Relaxed structures from a DFT study of interstitial H near the interface of amorphous Al2O3 on bixbyite In2O3(001)

They can include metastable forms and reference structures, such as a clean host or a free molecule. Learned potentials proposed many of the starting structures, and made any amorphous part.

A periodic cell (Al44HIn48O138, charge +1), relaxed in r2SCAN:
231
Lattice="10.1571 0 0 0 10.1571 0 0 0 26.5713" pbc="T T T"
O 6.576 4.005 0.12
O 1.979 4.536 0.203
O 3.876 9.411 0.337
In 2.656 7.709 0.905
In 0.101 4.942 1.002
In 0.213 9.781 1.045
In 7.89 2.664 1.128
In 7.585 7.709 1.109
In 2.731 2.796 1.174
In 5.288 5.372 1.15
In 5.275 0.532 1.251
O 9.319 1.198 2.091
O 1.184 6.398 2.128
O 6.307 9.062 2.123
O 4.221 3.99 2.243
O 3.987 6.743 2.284
O 9.06 8.614 2.448
O 1.71 9.119 2.402
O 3.666 1.315 2.549
O 8.771 4.116 2.47
O 6.752 6.288 2.477
O 6.509 1.704 2.637
O 1.397 3.591 2.639
In 7.834 0.084 3.294
In 2.654 5.206 3.284
In 9.995 2.644 3.63
In 0.471 7.728 3.624
In 5.498 7.703 3.605
In 4.934 2.641 3.774
In 2.634 0.134 3.95
In 7.79 5.226 3.998
O 3.964 8.651 4.708
O 1.342 1.685 4.822
O 6.469 3.684 4.845
O 9.091 6.804 4.8
O 6.776 9.161 4.838
O 8.743 1.256 4.868
O 3.657 4.103 4.909
O 1.725 6.319 4.865
O 9.267 4.055 5.206
O 6.3 6.425 5.222
O 1.234 9.087 5.2
O 4.085 1.291 5.307
H 7.178 0.671 5.981
In 0.153 0.481 6.211
In 2.665 2.687 6.213
In 7.904 2.846 6.245
In 5.207 4.884 6.22
In 0.161 5.595 6.212
In 2.633 7.734 6.198
In 7.728 7.756 6.199
In 5.101 9.812 6.153
O 6.652 1.112 6.688
O 1.262 4.044 7.21
O 4.083 6.416 7.201
O 9.163 9.107 7.177
O 8.7 6.337 7.548
O 3.582 9.163 7.544
O 1.705 1.274 7.583
O 6.762 4.051 7.615
O 6.365 8.755 7.623
O 9.121 1.742 7.651
O 4.012 3.649 7.679
O 1.31 6.81 7.653
In 7.776 0.141 8.405
In 2.657 5.247 8.446
In 0.5 2.708 8.778
In 4.839 7.781 8.765
In 9.931 7.781 8.77
In 5.473 2.864 8.943
In 2.642 0.161 9.11
In 7.761 5.268 9.119
O 6.717 1.342 9.777
O 9.103 3.68 9.873
O 6.405 6.842 9.852
O 1.302 8.759 9.892
O 3.968 1.751 9.957
O 1.696 4.135 9.999
O 3.617 6.388 9.976
O 8.704 9.229 9.955
O 9.182 6.451 10.34
O 4.061 9.164 10.306
O 1.23 1.368 10.365
O 6.375 4.125 10.383
In 5.154 0.535 11.328
In 7.802 2.724 11.28
In 0.128 4.899 11.326
In 5.232 5.664 11.335
In 2.658 7.834 11.313
In 7.718 7.809 11.309
In 0.11 10.003 11.329
In 2.637 2.689 11.387
O 4.114 4.061 12.168
O 6.271 9.163 12.22
O 1.223 6.45 12.348
O 9.16 1.391 12.371
O 6.398 1.831 12.562
O 6.796 6.4 12.639
O 8.743 4.139 12.66
O 4.012 6.91 12.704
O 9.088 8.782 12.663
O 1.678 9.215 12.666
O 1.34 3.674 12.78
O 3.61 1.33 12.854
In 7.653 0.159 13.434
In 2.715 5.295 13.409
In 4.927 2.783 13.836
In 0.406 7.759 13.829
In 9.973 2.756 13.956
In 5.494 7.769 13.968
In 7.878 5.339 14.186
In 2.541 0.103 14.298
O 3.863 4.313 14.825
O 8.929 7.004 14.905
O 6.974 8.981 14.875
O 4.148 9.092 15.012
O 5.815 1.276 15.143
O 1.063 1.462 15.109
O 6.72 3.599 15.066
O 8.679 1.156 15.189
O 2.119 6.33 15.244
O 6.101 6.171 15.277
O 9.356 4.196 15.382
O 1.105 8.958 15.44
Al 7.255 2.034 15.783
Al 8 8.11 15.946
Al 4.774 0.215 16.063
Al 10.141 0.212 16.112
O 3.349 1.233 16.29
Al 6.015 4.743 16.258
Al 3.098 4.98 16.303
O 1.638 3.932 16.451
Al 1.727 7.354 16.681
Al 1.912 2.145 16.774
Al 0.08 4.808 16.774
O 9.127 9.094 16.922
O 4.636 4.097 17.155
O 0.182 6.539 17.25
O 7.046 7.64 17.343
O 7.473 4.889 17.374
O 7.324 2.11 17.541
O 5.65 9.994 17.509
O 0.613 1.124 17.554
O 3.038 6.253 17.595
O 1.444 8.582 17.99
Al 9.847 8.139 18.341
Al 8.023 3.505 18.428
O 9.793 3.986 18.386
Al 7.469 6.322 18.386
O 2.42 2.826 18.528
Al 5.872 8.436 18.47
Al 4.147 3.231 18.606
Al 6.529 0.876 18.703
O 4.188 8.227 18.936
O 5.949 6.506 19.226
Al 0.731 0.721 19.293
Al 3.799 6.423 19.303
Al 2.583 8.768 19.302
O 5 1.825 19.377
O 8.778 6.973 19.421
Al 1.096 3.597 19.488
O 6.829 9.432 19.563
O 9.734 9.523 19.625
O 6.903 3.932 19.7
O 4.204 4.589 19.713
O 2.428 0.29 19.782
O 7.704 1.467 20.012
O 2.194 7.257 20.109
O 0.274 2.186 20.217
O 1.823 4.724 20.644
Al 5.903 5.292 20.602
Al 8.218 9.874 20.656
Al 3.941 1.011 20.775
Al 6.505 2.575 20.912
O 4.387 6.359 21.193
Al 8.507 6.831 21.233
Al 1.557 6.321 21.446
O 3.1 2.431 21.535
Al 3.631 4.222 21.503
O 5.564 1.213 21.728
Al 9.33 2.294 21.657
O 7.261 5.725 21.685
O 5.448 3.933 21.781
O 7.857 8.411 21.789
O 3.74 9.488 21.767
O 10.003 6.174 21.946
O 9.15 0.553 22.036
O 7.798 2.995 22.076
Al 4.009 7.73 22.217
O 0.234 3.398 22.595
O 2.364 7.304 22.744
Al 1.917 2.805 22.937
O 1.477 0.937 22.952
Al 6.915 4.229 23.073
O 2.828 4.465 23.091
Al 2.929 10.142 23.188
Al 6.933 8.303 23.347
Al 10.15 0.047 23.4
Al 9.951 4.985 23.366
Al 5.721 1.174 23.475
O 5.214 7.757 23.523
O 0.114 8.536 23.925
O 6.891 10.018 23.992
O 4.097 0.906 24.119
O 8.422 4.685 24.121
O 6.103 5.383 24.148
O 6.171 2.718 24.155
O 7.95 7.365 24.412
O 0.881 5.842 24.498
Al 1.752 7.632 24.471
O 2.52 9.279 24.615
O 1.72 3.002 24.71
O 9.487 1.01 24.792
Al 4.861 6.377 24.894
Al 2.436 4.785 25.033
Al 7.491 5.778 25.24
O 3.149 6.761 25.338
Al 7.916 0.329 25.385
Al 9.452 7.75 25.373
Al 0.472 2.171 25.608
Al 5.345 3.215 25.623
O 4.231 4.596 25.586
Al 3.226 0.409 25.74
O 6.059 6.743 26.274
O 0.885 8.028 26.296
O 8.611 9.117 26.302
O 4.247 1.95 26.437
O 6.936 1.157 26.527
O 8.806 6.313 26.509
O 1.594 1.077 26.557
O 9.602 3.173 26.565

A periodic cell (Al44HIn48O138, net moment 1 μB), relaxed in r2SCAN:
231
Lattice="10.1571 0 0 0 10.1571 0 0 0 26.5713" pbc="T T T"
O 6.498 4.046 0.111
O 1.95 4.519 0.239
O 3.873 9.488 0.363
In 2.672 7.755 0.912
In 0.076 4.969 1.048
In 0.188 9.827 1.023
In 7.885 2.702 1.101
In 7.596 7.76 1.126
In 2.695 2.794 1.221
In 5.343 5.461 1.227
In 5.299 0.579 1.254
O 9.325 1.242 2.082
O 1.193 6.431 2.119
O 6.317 9.11 2.136
O 4.187 4.06 2.18
O 4.001 6.815 2.328
O 9.066 8.66 2.448
O 1.692 9.143 2.35
O 8.751 4.139 2.466
O 6.788 6.343 2.508
O 3.691 1.357 2.632
O 6.521 1.762 2.612
O 1.384 3.63 2.673
In 7.843 0.131 3.326
In 2.649 5.265 3.301
In 0.454 7.741 3.624
In 9.994 2.675 3.67
In 4.959 2.775 3.69
In 5.513 7.773 3.654
In 2.584 0.1 3.893
In 7.798 5.231 4.043
O 3.997 8.832 4.738
O 1.435 1.684 4.815
O 6.46 3.697 4.84
O 9.1 6.804 4.794
O 8.784 1.277 4.868
O 3.664 4.16 4.883
O 1.731 6.372 4.874
O 6.813 9.183 4.856
O 9.236 4.033 5.245
O 6.309 6.464 5.226
O 1.227 9.104 5.175
O 4.362 1.55 5.479
H 5.031 1.912 6.112
In 0.172 0.492 6.235
In 7.816 2.718 6.245
In 2.617 2.798 6.224
In 0.154 5.606 6.227
In 2.655 7.794 6.218
In 7.781 7.77 6.22
In 5.273 9.832 6.239
In 5.226 4.936 6.251
O 6.311 1.372 7.157
O 1.239 4.078 7.234
O 4.096 6.468 7.2
O 9.195 9.124 7.188
O 3.648 9.214 7.541
O 1.729 1.307 7.571
O 6.8 4.128 7.567
O 8.737 6.359 7.561
O 9.119 1.728 7.651
O 4.022 3.68 7.661
O 1.34 6.836 7.652
O 6.443 8.729 7.664
In 7.768 0.174 8.425
In 2.679 5.266 8.459
In 0.496 2.707 8.792
In 5.567 2.729 8.809
In 4.863 7.791 8.789
In 9.955 7.792 8.784
In 2.681 0.183 9.111
In 7.773 5.255 9.109
O 6.791 1.293 9.941
O 4.015 1.748 9.94
O 9.114 3.671 9.883
O 6.42 6.828 9.858
O 1.337 8.771 9.899
O 1.716 4.136 9.999
O 3.636 6.39 9.985
O 8.728 9.222 9.956
O 6.372 4.074 10.324
O 9.196 6.444 10.345
O 4.089 9.164 10.323
O 1.254 1.37 10.364
In 5.193 0.54 11.341
In 7.789 2.718 11.298
In 0.14 4.889 11.32
In 5.255 5.615 11.307
In 2.681 7.834 11.32
In 7.73 7.801 11.299
In 0.123 10.005 11.324
In 2.679 2.689 11.366
O 4.142 4.041 12.184
O 6.281 9.141 12.247
O 9.181 1.379 12.392
O 1.234 6.44 12.354
O 6.422 1.821 12.647
O 6.805 6.377 12.628
O 8.754 4.128 12.656
O 4.029 6.887 12.7
O 9.095 8.777 12.663
O 1.681 9.2 12.68
O 1.358 3.657 12.77
O 3.624 1.309 12.859
In 7.673 0.139 13.446
In 2.733 5.28 13.392
In 0.4 7.745 13.817
In 4.924 2.747 13.871
In 9.991 2.737 13.936
In 5.514 7.757 13.949
In 7.874 5.321 14.168
In 2.566 0.072 14.298
O 3.822 4.262 14.825
O 8.919 6.993 14.896
O 6.977 8.973 14.904
O 4.155 9.043 15.023
O 1.067 1.421 15.098
O 6.719 3.579 15.097
O 8.684 1.133 15.217
O 5.802 1.247 15.216
O 6.103 6.157 15.271
O 2.132 6.298 15.254
O 9.343 4.175 15.356
O 1.109 8.911 15.463
Al 7.254 2.008 15.797
Al 8.001 8.087 15.965
Al 4.78 0.142 16.103
Al 10.138 0.184 16.107
O 3.349 1.173 16.286
Al 6.029 4.747 16.266
Al 3.06 4.944 16.293
O 1.607 3.882 16.435
Al 1.918 2.099 16.738
Al 0.062 4.788 16.736
Al 1.684 7.328 16.669
O 9.139 9.072 16.942
O 4.635 4.096 17.13
O 0.129 6.519 17.218
O 7.467 4.88 17.4
O 7.066 7.611 17.372
O 0.63 1.089 17.544
O 7.309 2.064 17.564
O 2.876 6.144 17.642
O 5.583 9.9 17.595
O 1.47 8.521 18.033
O 9.77 3.947 18.333
Al 8.006 3.478 18.418
Al 7.588 6.322 18.409
Al 9.873 8.131 18.368
O 2.454 2.778 18.483
Al 4.174 3.202 18.564
Al 5.86 8.305 18.583
Al 6.522 0.816 18.721
O 4.15 8.017 18.998
Al 0.759 0.703 19.278
O 5.021 1.819 19.389
Al 1.098 3.585 19.369
Al 3.405 6.247 19.392
O 6.198 6.59 19.4
Al 2.598 8.722 19.365
O 8.899 6.951 19.456
O 6.823 9.408 19.609
O 9.748 9.53 19.623
O 6.934 3.909 19.725
O 4.287 4.571 19.659
O 2.461 0.273 19.775
O 7.726 1.446 20.046
O 0.303 2.187 20.177
O 1.886 4.849 20.304
O 2.112 7.311 20.292
Al 5.943 5.309 20.598
Al 8.241 9.831 20.665
Al 3.935 1.017 20.775
Al 6.486 2.564 20.914
O 4.295 6.271 21.216
Al 8.566 6.782 21.256
Al 3.678 4.248 21.42
O 3.103 2.478 21.516
Al 9.259 2.266 21.559
Al 1.661 6.166 21.637
O 5.538 1.221 21.737
O 7.308 5.676 21.737
O 5.443 3.943 21.788
O 7.9 8.369 21.799
O 3.742 9.5 21.778
O 9.168 0.538 22.022
O 10.051 6.115 22
O 7.755 2.946 22.107
Al 3.991 7.726 22.192
O 0.15 3.386 22.506
O 2.514 4.678 22.732
Al 1.832 2.853 22.814
O 1.496 0.969 22.94
O 2.398 7.357 22.855
Al 6.932 4.235 23.08
Al 2.939 0 23.207
Al 6.945 8.293 23.338
Al 0.01 0.076 23.394
Al 9.948 4.951 23.396
Al 5.734 1.189 23.48
O 5.22 7.744 23.488
O 0.111 8.57 23.937
O 6.903 10.021 23.976
O 4.114 0.924 24.133
O 6.165 2.731 24.168
O 8.426 4.664 24.166
O 6.118 5.391 24.16
O 7.95 7.364 24.422
Al 1.751 7.708 24.529
O 1.674 3.134 24.595
O 0.848 5.872 24.552
O 2.498 9.355 24.662
O 9.502 1.05 24.781
Al 4.832 6.369 24.874
Al 2.333 4.86 25.116
O 4.117 4.593 25.32
Al 7.485 5.786 25.257
Al 7.928 0.357 25.365
O 3.137 6.819 25.43
Al 9.447 7.76 25.373
Al 0.479 2.25 25.566
Al 5.278 3.279 25.58
Al 3.237 0.476 25.753
O 6.02 6.757 26.269
O 0.872 8.063 26.302
O 8.607 9.142 26.286
O 1.605 1.176 26.529
O 6.951 1.177 26.513
O 4.232 2.013 26.454
O 9.596 3.225 26.54
O 8.787 6.338 26.531

A periodic cell (Al44HIn48O138, net moment 1 μB), relaxed in r2SCAN:
231
Lattice="10.1571 0 0 0 10.1571 0 0 0 26.5713" pbc="T T T"
O 6.507 4.05 0.095
O 1.965 4.529 0.247
O 3.883 9.482 0.331
In 2.682 7.777 0.926
In 0.215 9.834 1.047
In 7.882 2.705 1.093
In 0.088 4.975 1.053
In 7.601 7.76 1.124
In 5.294 0.582 1.228
In 2.712 2.799 1.215
In 5.352 5.442 1.239
O 9.317 1.246 2.072
O 1.199 6.447 2.121
O 6.306 9.103 2.116
O 4.212 4.038 2.207
O 4.008 6.804 2.313
O 1.721 9.17 2.395
O 3.671 1.349 2.535
O 8.746 4.146 2.461
O 6.794 6.346 2.51
O 9.075 8.662 2.45
O 6.51 1.754 2.598
O 1.385 3.64 2.668
In 7.818 0.123 3.291
In 2.662 5.265 3.279
In 9.974 2.688 3.647
In 0.476 7.756 3.635
In 4.936 2.687 3.742
In 5.517 7.766 3.656
In 2.669 0.155 3.96
In 7.795 5.232 4.043
O 8.71 1.29 4.837
O 1.331 1.704 4.819
O 6.453 3.685 4.823
O 9.106 6.812 4.798
O 4.006 8.733 4.761
O 6.799 9.196 4.841
O 3.683 4.183 4.872
O 1.725 6.339 4.875
O 9.219 4.032 5.248
O 6.317 6.445 5.225
O 1.258 9.104 5.197
O 4.087 1.35 5.28
In 0.07 0.458 6.126
In 2.679 2.791 6.131
In 7.791 2.714 6.231
In 5.237 4.911 6.24
In 0.152 5.579 6.222
In 2.681 7.749 6.202
In 7.745 7.771 6.208
In 5.254 9.978 6.191
H 2.51 0.396 7.001
O 6.375 1.365 7.182
O 1.256 3.979 7.225
O 4.106 6.446 7.21
O 9.17 9.111 7.175
O 1.889 1.045 7.407
O 3.61 9.245 7.543
O 9.207 1.712 7.623
O 6.801 4.124 7.564
O 8.73 6.354 7.556
O 1.341 6.787 7.649
O 6.395 8.755 7.623
O 4.01 3.655 7.654
In 7.759 0.163 8.414
In 2.693 5.235 8.453
In 5.564 2.702 8.774
In 0.434 2.772 8.812
In 4.867 7.792 8.761
In 9.952 7.775 8.765
In 7.745 5.267 9.103
In 2.704 0.123 9.248
O 6.789 1.286 9.95
O 9.071 3.694 9.897
O 6.413 6.836 9.854
O 1.329 8.741 9.919
O 8.727 9.214 9.94
O 4.007 1.729 9.95
O 1.691 4.144 10.002
O 3.631 6.382 9.979
O 1.229 1.376 10.269
O 6.341 4.067 10.308
O 9.188 6.449 10.345
O 4.117 9.122 10.361
In 7.759 2.726 11.303
In 0.115 4.903 11.338
In 5.244 5.611 11.302
In 2.675 7.798 11.339
In 7.722 7.8 11.298
In 0.102 10.004 11.312
In 5.206 0.539 11.357
In 2.673 2.697 11.358
O 4.131 4.037 12.187
O 6.285 9.138 12.257
O 9.181 1.382 12.375
O 1.223 6.434 12.374
O 6.797 6.372 12.624
O 6.419 1.819 12.663
O 8.737 4.123 12.662
O 4.024 6.869 12.712
O 9.089 8.777 12.66
O 1.674 9.21 12.664
O 3.612 1.307 12.846
O 1.342 3.647 12.757
In 2.723 5.267 13.404
In 7.676 0.135 13.453
In 0.389 7.753 13.822
In 4.912 2.74 13.88
In 9.98 2.733 13.938
In 5.511 7.752 13.953
In 7.862 5.32 14.173
In 2.559 0.07 14.295
O 3.799 4.236 14.831
O 8.909 6.995 14.894
O 6.973 8.971 14.91
O 4.151 9.042 15.016
O 1.062 1.421 15.096
O 6.712 3.576 15.101
O 8.679 1.135 15.211
O 5.795 1.242 15.218
O 6.089 6.148 15.272
O 2.139 6.295 15.26
O 9.339 4.177 15.352
O 1.105 8.913 15.458
Al 7.246 2.005 15.797
Al 8 8.088 15.971
Al 4.775 0.135 16.105
Al 10.138 0.184 16.109
O 3.342 1.167 16.279
Al 6.032 4.744 16.278
Al 3.056 4.936 16.3
O 1.598 3.879 16.436
Al 1.916 2.098 16.738
Al 0.054 4.785 16.738
Al 1.684 7.317 16.677
O 9.138 9.074 16.943
O 4.633 4.096 17.131
O 0.122 6.518 17.214
O 7.472 4.877 17.402
O 7.066 7.604 17.372
O 0.629 1.088 17.545
O 7.306 2.06 17.562
O 2.864 6.133 17.649
O 5.579 9.892 17.595
O 1.472 8.517 18.031
O 9.768 3.943 18.333
Al 8.006 3.469 18.423
Al 7.596 6.319 18.413
Al 9.875 8.134 18.372
O 2.455 2.778 18.479
Al 4.175 3.2 18.567
Al 5.859 8.296 18.588
Al 6.519 0.81 18.721
O 4.148 8.004 18.995
Al 0.762 0.705 19.28
O 5.019 1.813 19.381
Al 1.1 3.589 19.366
Al 3.381 6.232 19.401
O 6.207 6.589 19.404
Al 2.603 8.72 19.365
O 8.906 6.952 19.458
O 6.825 9.404 19.608
O 9.751 9.532 19.622
O 6.931 3.907 19.723
O 4.29 4.567 19.662
O 2.464 0.274 19.77
O 7.727 1.446 20.037
O 0.309 2.191 20.177
O 1.887 4.866 20.282
O 2.108 7.319 20.298
Al 5.947 5.31 20.599
Al 8.242 9.832 20.665
Al 3.942 1.017 20.772
Al 6.496 2.564 20.915
O 4.295 6.267 21.218
Al 8.573 6.783 21.26
Al 3.693 4.247 21.425
O 3.111 2.48 21.514
Al 9.273 2.268 21.567
Al 1.665 6.167 21.642
O 5.547 1.22 21.731
O 7.314 5.675 21.735
O 5.453 3.943 21.789
O 7.906 8.37 21.801
O 3.746 9.497 21.767
O 9.173 0.539 22.02
O 10.056 6.115 22.004
O 7.767 2.95 22.102
Al 3.997 7.724 22.194
O 0.159 3.391 22.508
O 2.514 4.68 22.717
Al 1.839 2.857 22.816
O 1.498 0.974 22.932
O 2.404 7.359 22.857
Al 6.942 4.236 23.08
Al 2.94 10.156 23.194
Al 6.952 8.292 23.341
Al 0.015 0.077 23.395
Al 9.955 4.954 23.403
Al 5.742 1.186 23.475
O 5.226 7.746 23.487
O 0.113 8.571 23.941
O 6.912 10.021 23.974
O 4.118 0.922 24.113
O 6.173 2.732 24.155
O 8.433 4.664 24.168
O 6.125 5.394 24.158
O 7.955 7.365 24.429
Al 1.759 7.712 24.533
O 1.679 3.143 24.596
O 0.855 5.876 24.556
O 2.495 9.361 24.65
O 9.506 1.058 24.776
Al 4.838 6.369 24.879
Al 2.339 4.872 25.126
O 4.121 4.596 25.307
Al 7.488 5.783 25.264
Al 7.938 0.356 25.365
O 3.142 6.821 25.431
Al 9.453 7.767 25.381
Al 0.483 2.253 25.566
Al 5.284 3.284 25.564
Al 3.238 0.483 25.738
O 6.027 6.747 26.276
O 0.883 8.074 26.31
O 8.617 9.148 26.292
O 4.236 2.019 26.419
O 1.608 1.176 26.52
O 6.955 1.182 26.502
O 9.604 3.232 26.543
O 8.797 6.34 26.534

A periodic cell (Al44HIn48O138, charge -1), relaxed in r2SCAN:
231
Lattice="10.1571 0 0 0 10.1571 0 0 0 26.5713" pbc="T T T"
O 6.504 4.059 0.081
O 1.956 4.522 0.241
O 3.88 9.481 0.323
In 2.671 7.779 0.934
In 0.211 9.842 1.043
In 7.875 2.709 1.1
In 0.083 4.969 1.068
In 7.6 7.765 1.122
In 5.287 0.584 1.237
In 2.704 2.797 1.217
In 5.351 5.444 1.243
O 9.317 1.257 2.062
O 1.194 6.453 2.111
O 6.308 9.109 2.108
O 4.204 4.038 2.202
O 4.003 6.8 2.303
O 9.073 8.67 2.431
O 1.715 9.177 2.386
O 3.662 1.352 2.526
O 8.737 4.147 2.458
O 6.796 6.348 2.5
O 6.504 1.761 2.599
O 1.367 3.641 2.655
In 7.836 0.139 3.294
In 2.654 5.254 3.284
In 0.458 7.769 3.63
In 5.514 7.765 3.642
In 9.973 2.687 3.671
In 4.919 2.702 3.752
In 2.65 0.171 3.962
In 7.787 5.234 4.046
O 4.008 8.745 4.738
O 1.341 1.715 4.832
O 6.439 3.697 4.824
O 1.697 6.335 4.846
O 9.091 6.823 4.792
O 6.82 9.19 4.819
O 8.73 1.285 4.852
O 3.658 4.179 4.895
O 9.208 4.041 5.243
O 6.303 6.456 5.221
O 1.247 9.115 5.199
O 4.083 1.362 5.267
In 2.666 7.722 6.135
In 5.309 10.021 6.11
In 0.119 0.498 6.208
In 7.779 2.722 6.231
In 2.668 2.758 6.208
In 5.218 4.933 6.245
In 0.136 5.594 6.223
In 7.738 7.777 6.212
H 2.884 10.149 6.984
O 6.341 1.387 7.182
O 1.252 4.061 7.22
O 4.104 6.535 7.22
O 9.142 9.13 7.186
O 3.47 9.455 7.364
O 1.744 1.259 7.581
O 9.121 1.738 7.641
O 6.79 4.147 7.564
O 8.724 6.373 7.559
O 1.345 6.844 7.636
O 6.318 8.781 7.606
O 4.011 3.713 7.674
In 7.739 0.182 8.416
In 2.665 5.269 8.456
In 0.486 2.722 8.768
In 5.555 2.727 8.779
In 4.926 7.745 8.807
In 9.946 7.8 8.763
In 7.785 5.24 9.102
In 2.626 0.226 9.248
O 9.11 3.669 9.89
O 6.455 6.812 9.874
O 1.32 8.774 9.919
O 6.774 1.293 9.953
O 4.001 1.761 9.971
O 1.709 4.143 10.007
O 3.652 6.377 9.993
O 8.708 9.225 9.955
O 4.099 9.148 10.24
O 6.364 4.065 10.322
O 9.207 6.451 10.346
O 1.209 1.405 10.402
In 5.2 0.54 11.33
In 7.778 2.718 11.296
In 0.134 4.893 11.321
In 5.264 5.598 11.316
In 2.676 7.816 11.31
In 7.74 7.795 11.307
In 0.089 10.008 11.335
In 2.67 2.715 11.385
O 4.144 4.043 12.21
O 6.262 9.134 12.249
O 9.163 1.38 12.412
O 1.232 6.441 12.364
O 6.801 6.379 12.64
O 6.416 1.82 12.66
O 8.748 4.128 12.663
O 4.026 6.892 12.703
O 9.081 8.78 12.684
O 1.677 9.199 12.674
O 1.355 3.669 12.794
O 3.618 1.306 12.864
In 2.733 5.288 13.402
In 7.653 0.142 13.452
In 0.394 7.746 13.818
In 4.916 2.744 13.876
In 9.983 2.739 13.937
In 5.506 7.759 13.951
In 7.87 5.322 14.172
In 2.559 0.069 14.292
O 3.822 4.268 14.839
O 8.915 6.992 14.908
O 6.967 8.975 14.912
O 4.143 9.042 15.037
O 1.064 1.421 15.104
O 6.713 3.579 15.106
O 8.678 1.131 15.231
O 5.795 1.246 15.228
O 6.096 6.162 15.281
O 2.128 6.299 15.263
O 9.334 4.173 15.365
O 1.103 8.911 15.468
Al 7.248 2.008 15.801
Al 7.995 8.089 15.969
Al 4.77 0.143 16.111
Al 10.131 0.186 16.108
O 3.345 1.179 16.301
Al 6.018 4.748 16.268
Al 3.053 4.947 16.299
O 1.6 3.885 16.443
Al 1.911 2.099 16.738
Al 0.056 4.793 16.737
Al 1.678 7.335 16.67
O 9.134 9.073 16.947
O 4.629 4.1 17.14
O 0.125 6.523 17.224
O 7.46 4.884 17.402
O 7.062 7.615 17.377
O 0.622 1.091 17.547
O 7.301 2.064 17.568
O 2.864 6.146 17.647
O 5.574 9.897 17.601
O 1.468 8.525 18.037
O 9.76 3.95 18.332
Al 7.998 3.481 18.415
Al 7.587 6.326 18.41
Al 9.871 8.134 18.371
O 2.446 2.778 18.485
Al 4.166 3.199 18.566
Al 5.852 8.3 18.589
Al 6.517 0.813 18.722
O 4.144 8.009 19.002
Al 0.757 0.706 19.279
O 5.014 1.816 19.384
Al 1.09 3.592 19.361
Al 3.365 6.23 19.401
O 6.2 6.592 19.403
Al 2.599 8.725 19.368
O 8.898 6.955 19.458
O 6.818 9.406 19.612
O 9.745 9.533 19.624
O 6.926 3.907 19.721
O 4.281 4.566 19.663
O 2.458 0.278 19.772
O 7.721 1.444 20.042
O 0.301 2.193 20.173
O 1.873 4.88 20.262
O 2.101 7.325 20.301
Al 5.941 5.311 20.596
Al 8.238 9.832 20.667
Al 3.936 1.019 20.772
Al 6.49 2.565 20.913
O 4.289 6.267 21.216
Al 8.566 6.785 21.259
Al 3.692 4.248 21.424
O 3.105 2.484 21.51
Al 9.263 2.269 21.561
Al 1.657 6.168 21.641
O 5.541 1.222 21.73
O 7.309 5.675 21.728
O 5.449 3.944 21.786
O 7.899 8.371 21.799
O 3.74 9.5 21.763
O 9.169 0.541 22.018
O 10.048 6.116 22
O 7.76 2.951 22.1
Al 3.989 7.726 22.192
O 0.15 3.394 22.496
O 2.501 4.684 22.696
Al 1.83 2.862 22.808
O 1.493 0.977 22.924
O 2.396 7.362 22.853
Al 6.936 4.237 23.08
Al 2.933 0.001 23.191
Al 6.945 8.295 23.342
Al 0.01 0.082 23.395
Al 9.949 4.954 23.401
Al 5.736 1.188 23.475
O 5.22 7.752 23.48
O 0.106 8.575 23.931
O 6.907 10.026 23.97
O 4.111 0.925 24.106
O 6.166 2.736 24.149
O 6.12 5.401 24.146
O 8.425 4.665 24.162
O 7.95 7.363 24.42
O 0.851 5.877 24.545
Al 1.751 7.714 24.533
O 1.666 3.154 24.583
O 2.492 9.362 24.644
O 9.5 1.067 24.767
Al 4.831 6.364 24.877
Al 2.333 4.88 25.131
O 4.113 4.59 25.286
Al 7.478 5.783 25.266
Al 7.933 0.365 25.364
O 3.134 6.813 25.418
Al 9.445 7.769 25.377
Al 0.477 2.263 25.563
Al 5.277 3.282 25.564
Al 3.235 0.485 25.737
O 6.017 6.745 26.266
O 0.879 8.072 26.293
O 8.612 9.153 26.278
O 4.231 2.02 26.411
O 1.604 1.18 26.502
O 6.945 1.193 26.493
O 9.592 3.24 26.532
O 8.79 6.344 26.525
